## intermetallic PrPdHg5 (102) (space group P4/mmm)
r2SCAN meta-GGA results
remark: perhaps lowered by a distortion
surface formation energy: 0.66 J/m^2

## Hg3Cd8MnTe12 (mercury cadmium manganese telluride) (space group P1), (10-1) slab
r2SCAN+rVV10 results
surface formation energy: 0.34 J/m^2

## LuSF (0001) (space group R-3m)
r2SCAN meta-GGA results
surface formation energy: 0.81 J/m^2

## Ta4Nb8O28BrF3 (001) (space group Cmmm)
r2SCAN meta-GGA results
surface formation energy: 0.77 J/m^2

## intermetallic Mn9Fe4Ga11 (110) (space group Cmmm)
r2SCAN meta-GGA results
surface formation energy: 1.32 J/m^2

## LiCd2InS4 (space group Cm), (001) surface
r2SCAN meta-GGA results
surface formation energy: 0.38 J/m^2

## intermetallic Sc2CoAgSn2 (01-12) (space group P3m1)
r2SCAN+rVV10 results
surface formation energy: 1.36 J/m^2

## CuAlSeS (102) (space group I2_12_12_1)
r2SCAN+rVV10 results
surface formation energy: 0.74 J/m^2